Simulation summary

1. MgHfPtPd (space group #216), neutral Pt-on-Hf antisite (Pt_{Hf}), 32-atom cell, chemical potentials of the pure elements: GGA-PBEsol defect formation energy 1.30 eV